Simulation summary

| Compound | Symmetry | System | Functional | Remark | Result |
|---|---|---|---|---|---|
| monoclinic Au2In4Sr3 | C2/m | recoil-free γ-ray resonance absorption by gold-197 | r2SCAN | - | ΔE_Q(Au) 4.07 mm/s; V_zz at the Au nucleus 38.3 ×10²¹ V/m²; η of the EFG at Au 0.09 |
| TiB(001) on YMg(100) | - | - | r2SCAN+rVV10 | the work of separation and contact potential missed their lab checks | contact potential difference (CPD) 0.61 eV |
| orthorhombic C2IrY | Amm2 | - | r2SCAN | - | η of the EFG at Y 0.25; V_zz at the Ir nucleus 58.1 ×10²¹ V/m²; η of the EFG at Ir 0.18; magnitude of C_Q(Ir) 1146 MHz; maximum iridium nuclear quadrupole resonance (NQR) frequency 576 MHz |
| tetragonal Cu3PSe4 | I-42m | copper-site chromium, crystallographic site 4d, (x, y, z) = (0, 0.5, 0.25) | DD-RSH-CAM | - | ε(+1/0) − E_v 0.90 eV; E_c − ε(+1/0) 0.15 eV |
| monoclinic N3NbSr2 | C2/c | niobium-site titanium, in the growth limit that most favours this defect | r2SCAN with HSE06 band edges | - | formation energy (E_F = E_g/2) 0.44 eV |
| monoclinic Au2CuInO6 | C2/c | - | r2SCAN+U+rVV10 | - | magnitude of C_Q(Au) 250 MHz; maximum gold nuclear quadrupole resonance (NQR) frequency 130 MHz |
| LaP5O14 | P21/c | at 300 K | r2SCAN | - | κ_L along a 1.9 W/m-K; phonon thermal conductivity along b 0.64 W/m-K; c-axis phonon thermal conductivity k_ph 1.3 W/m-K |
| Cs2OsP2 | Ibam | 189Os Mössbauer spectrum | r2SCAN+rVV10 | - | Os quadrupole coupling constant -4.49 mm/s; V_zz at the Os nucleus -6.30 ×10²¹ V/m²; η of the EFG at Os 0.70 |
| tetragonal CrMnPt14 | P4/mmm | - | r2SCAN | - | V_zz at the Cr nucleus 0.71 ×10²¹ V/m²; magnitude of C_Q(Cr) 2.58 MHz; maximum chromium nuclear quadrupole resonance (NQR) frequency 1.29 MHz |
| monoclinic AuCuSe3Te | P2_1/m | holes | r2SCAN with spin–orbit coupling | The undoped crystal's own electrons and holes change the coefficient by 10 μV/K or more up to 10¹⁹ per cm³ at 300 K, up to 10²⁰ at 600 K and up to 10²⁰ at 900 K, and the second set's often at heavier doping and lower temperature too. Those values, of which some even have their sign reversed, hang on the gap, and on giving electrons and holes the same relaxation time. r2SCAN usually makes a gap too narrow. HSE06 gives these bands a gap of 0.37 eV | thermopower S with 1e+21 carriers/cm³ at 300 K 45 uV/K |
| trigonal Pt7Rh4Ru | P-3m1 | - | r2SCAN with spin–orbit coupling | - | MCA energy 0.22 meV per magnetic atom |
| tetragonal Ca5SbSi2 | I4/mcm | - | r2SCAN | - | volume 28 Å^3/atom |
| monoclinic IrSe6Ti2 | C2/m | - | r2SCAN+rVV10 | - | V_zz at the Ir nucleus 12.4 ×10²¹ V/m²; η of the EFG at Ir 0.11 |
| ZnNi3O7 | R-3 | - | r2SCAN+U | - | e⁻ polaron eff. mass 2.1 mₑ |
| tetragonal Ba2Mn3O2Sb2 | I4/mmm | - | r2SCAN with spin–orbit coupling | - | orbital contribution to the Sb magnetic moment with spins oriented along the c axis 0.000 μB; orbital moment per Sb atom (M ∥ a) -0.004 μB |
| monoclinic Ba2O8Si3 | P2_1 | holes | r2SCAN with spin–orbit coupling | The holes are so heavy that they may hop rather than move in bands, which the calculation assumes | max. power factor/τ (T = 300 K) 1.2 ×10¹⁰ W/(m K² s); max. power factor/τ (T = 600 K) 1.1 ×10¹⁰ W/(m K² s); max. power factor/τ (T = 900 K) 1.1 ×10¹⁰ W/(m K² s) |
| cubic Cs2NdNpO6 | Fm-3m | - | r2SCAN | 4f levels left out | formation energy E_f calculated with spin–orbit coupling (SOC) -2.803 eV per atom |
| orthorhombic HfNbV | Imma | - | r2SCAN with spin–orbit coupling | - | orbital moment per V atom (M ∥ a) -0.065 μB; μ_orb of V (spins ∥ b) -0.042 μB |
| tetragonal AuFePt6 | P4/mmm | recoil-free γ-ray resonance absorption by gold-197 | r2SCAN | - | ΔE_Q(Au) 0.41 mm/s; V_zz at the Au nucleus 3.87 ×10²¹ V/m²; η of the EFG at Au 0.00 |
| Mg3BN3(10-12) on GeS(100) | - | - | r2SCAN+rVV10 | - | ideal work of separation 1.14 J/m²; interface dipole barrier -1.66 eV |
| T′-type La3Ni2O6 | - | - | r2SCAN+U | - | ⟨V_Bader⟩(La) 17.8 Å³; ⟨V_Bader⟩(Ni) 12.0 Å³; ⟨V_Bader⟩(O) 12.9 Å³ |
| orthorhombic Au2BaMg10 | Fmmm | recoil-free γ-ray resonance absorption by gold-197 | r2SCAN | - | ΔE_Q(Au) -0.87 mm/s; V_zz at the Au nucleus -7.97 ×10²¹ V/m²; η of the EFG at Au 0.37 |
| Ba2FeIr3O12 | R-3m | 193Ir Mössbauer spectrum | r2SCAN | - | ΔE_Q(Ir) -3.73 mm/s; V_zz at the Ir nucleus -22.4 ×10²¹ V/m²; η of the EFG at Ir 0.71 |
| tetragonal Al2AuRu | P4/mmm | - | r2SCAN | - | V_zz at the Au nucleus -21.7 ×10²¹ V/m²; η of the EFG at Au 0.00 |
| Sn(100) on NaCl(110) | - | - | r2SCAN+rVV10 | - | equilibrium interfacial distance d_0 3.14 Å |
| orthorhombic AuCeKSe3 | Cmcm | recoil-free γ-ray resonance absorption by gold-197 | r2SCAN+rVV10 | - | ΔE_Q(Au) -1.03 mm/s; V_zz at the Au nucleus -9.67 ×10²¹ V/m²; η of the EFG at Au 0.18 |
| monoclinic AlGaV3 | C2/m | - | r2SCAN | - | hull distance 53 meV per atom |
| K2MnCr2S6 | C2/m | - | r2SCAN with spin–orbit coupling | - | μ_orb of Cr (spins ∥ b) -0.016 μB; orbital moment per Cr atom (M ∥ a) -0.016 μB |
| Ga(010) on MgO(001) | - | - | r2SCAN+rVV10 | this method failed a lab check: a work of adhesion's change between two substrates | ideal work of separation 0.55 J/m²; W_ad (capped at 2γ_metal) 0.55 J/m² |
| monoclinic MgPaSe4Tl2 | P2/m | - | r2SCAN+rVV10 | - | magnetic moment per atom 0.0 Bohr magnetons per atom |
| β-Li3O4Ta | C2/c | native oxygen interstitial, in the growth limit that most favours this defect | r2SCAN with HSE06 band edges | - | formation energy in the +2 charge state with the Fermi level at the valence band maximum 0.83 eV |
| La6BiS4 | Cmcm | - | r2SCAN+rVV10 | - | number of electrons outside the atoms per formula unit 0.03 |